Q: What does HSE06 give for orthorhombic ordered Ba$_{1.5}$Sr$_{0.5}$ZrS$_{2}$Te$_{2}$ (Amm2)?
A: The mean distance from Sr to its 9 nearest neighbours is 3.475 Å.

Task: estimate the r2SCAN result for orthorhombic ordered Ba$_{0.75}$Sr$_{0.25}$MgAg (Amm2).
Answer: mean distance from Sr to its 9 nearest neighbours 3.578 Å

Q: What does r2SCAN give for orthorhombic BaSrIrO$_{4}$ (Cmcm)?
A: The mean distance from Sr to its 9 nearest neighbours is 2.744 Å.

Q: What does PBEsol give for BaSr3In2Ga2O10 (P1)?
A: The mean distance from Sr to its 9 nearest neighbours is 2.784 Å.

Task: estimate the HSE06 result for orthorhombic SrCaGeO$_{4}$ (Cmcm).
Answer: mean distance from Sr to its 9 nearest neighbours 2.610 Å